DFT results

- In4Te7Se3 (Pm): G0W0@r²SCAN (with r²SCAN's spin-orbit coupling added) minimum vertical band gap from one-shot GW with spin-orbit coupling 1.42 eV, calculated G0W0+SOC direct–fundamental gap difference 0.25 eV
- AgScS2 (R3m): G0W0@r²SCAN (with r²SCAN's spin-orbit coupling added) minimum vertical band gap from one-shot GW with spin-orbit coupling 3.21 eV
- OsSi2S2 (P2_1/c): G0W0@r²SCAN (with r²SCAN's spin-orbit coupling added) minimum vertical band gap from one-shot GW with spin-orbit coupling 1.37 eV, calculated G0W0+SOC direct–fundamental gap difference 0.18 eV
- Sr5Sb2O2 (Ima2): G0W0@r²SCAN (with r²SCAN's spin-orbit coupling added) minimum vertical band gap from one-shot GW with spin-orbit coupling 2.43 eV, calculated G0W0+SOC direct–fundamental gap difference 0.07 eV
- KAu3SnSi2Te6 (P312): G0W0@r²SCAN (with r²SCAN's spin-orbit coupling added) minimum vertical band gap from one-shot GW with spin-orbit coupling 1.65 eV, calculated G0W0+SOC direct–fundamental gap difference 0.39 eV
- SiBO2N (Ima2): G0W0@r²SCAN minimum vertical band gap from one-shot GW with spin-orbit coupling 7.82 eV, calculated G0W0+SOC direct–fundamental gap difference 0.41 eV
- SnO (Pmn2_1): G0W0@r²SCAN (with r²SCAN's spin-orbit coupling added) minimum vertical band gap from one-shot GW with spin-orbit coupling 3.14 eV, calculated G0W0+SOC direct–fundamental gap difference 0.75 eV
- Li2SiO3 (Cmc21): G0W0@r²SCAN minimum vertical band gap from one-shot GW with spin-orbit coupling 9.34 eV, calculated G0W0+SOC direct–fundamental gap difference 0.36 eV
- Li2W4O8I3Br7 (P-1): G0W0@r²SCAN (with r²SCAN's spin-orbit coupling added) minimum vertical band gap from one-shot GW with spin-orbit coupling 1.57 eV, calculated G0W0+SOC direct–fundamental gap difference 0.01 eV
- Zn3Se2Cl2 (P-4m2): G0W0@r²SCAN (with r²SCAN's spin-orbit coupling added) minimum vertical band gap from one-shot GW with spin-orbit coupling 3.76 eV, calculated G0W0+SOC direct–fundamental gap difference 0.00 eV
- AlGeO3 (P6_3/mcm): G0W0@r²SCAN (with r²SCAN's spin-orbit coupling added) minimum vertical band gap from one-shot GW with spin-orbit coupling 6.33 eV, calculated G0W0+SOC direct–fundamental gap difference 0.00 eV
- BeSiP2 (P-4m2): G0W0@r²SCAN minimum vertical band gap from one-shot GW with spin-orbit coupling 1.97 eV, calculated G0W0+SOC direct–fundamental gap difference 0.00 eV
- K2HfSi3O9·H2O (P212121): G0W0@r²SCAN (with r²SCAN's spin-orbit coupling added) minimum vertical band gap from one-shot GW with spin-orbit coupling 8.29 eV, calculated G0W0+SOC direct–fundamental gap difference 0.03 eV
- CsAlTiO4 (F-43m): G0W0@r²SCAN (with r²SCAN's spin-orbit coupling added) minimum vertical band gap from one-shot GW with spin-orbit coupling 6.94 eV, calculated G0W0+SOC direct–fundamental gap difference 0.00 eV
- LiBTe2 (I-42d): G0W0@r²SCAN (with r²SCAN's spin-orbit coupling added) minimum vertical band gap from one-shot GW with spin-orbit coupling 2.15 eV, calculated G0W0+SOC direct–fundamental gap difference 0.00 eV
- MgAl2SiAs4 (I-42m): G0W0@r²SCAN (with r²SCAN's spin-orbit coupling added) minimum vertical band gap from one-shot GW with spin-orbit coupling 2.27 eV, calculated G0W0+SOC direct–fundamental gap difference 0.00 eV
- half-Heusler ZrCoBi: G0W0@r²SCAN (with r²SCAN's spin-orbit coupling added) minimum vertical band gap from one-shot GW with spin-orbit coupling 1.63 eV, calculated G0W0+SOC direct–fundamental gap difference 0.55 eV
- NaSbSe2 (R-3m): G0W0@r²SCAN (with r²SCAN's spin-orbit coupling added) minimum vertical band gap from one-shot GW with spin-orbit coupling 1.44 eV, calculated G0W0+SOC direct–fundamental gap difference 0.25 eV
- SrBr2 (Pbca): G0W0@r²SCAN (with r²SCAN's spin-orbit coupling added) minimum vertical band gap from one-shot GW with spin-orbit coupling 6.98 eV, calculated G0W0+SOC direct–fundamental gap difference 0.00 eV
- MgSeO4 (Cmcm): G0W0@r²SCAN (with r²SCAN's spin-orbit coupling added) minimum vertical band gap from one-shot GW with spin-orbit coupling 7.16 eV, calculated G0W0+SOC direct–fundamental gap difference 0.10 eV
- Pb2OF2 (P4_2/nmc): G0W0@r²SCAN (with r²SCAN's spin-orbit coupling added) minimum vertical band gap from one-shot GW with spin-orbit coupling 4.79 eV, calculated G0W0+SOC direct–fundamental gap difference 0.14 eV
- GaAlP2 (Pmc2_1): G0W0@r²SCAN (with r²SCAN's spin-orbit coupling added) minimum vertical band gap from one-shot GW with spin-orbit coupling 2.58 eV, calculated G0W0+SOC direct–fundamental gap difference 0.20 eV
- HgCd2BeTe4 (Pmn2_1): G0W0@r²SCAN (with r²SCAN's spin-orbit coupling added) minimum vertical band gap from one-shot GW with spin-orbit coupling 1.59 eV, calculated G0W0+SOC direct–fundamental gap difference 0.00 eV
- TlNbI3Br3 (R3): G0W0@r²SCAN (with r²SCAN's spin-orbit coupling added) minimum vertical band gap from one-shot GW with spin-orbit coupling 1.56 eV, calculated G0W0+SOC direct–fundamental gap difference 0.00 eV